Simulation summary

Sn3Si5 (space group Pmm2) / GGA-PBE / E_f: 0.16 eV per atom
BaLaCuBO5 (space group P4bm, #100), shear strain of +1.5% between the [001] and [100] directions / optB88-vdW / DOS within ~0.4 eV of E_F: 0.105 states/eV per atom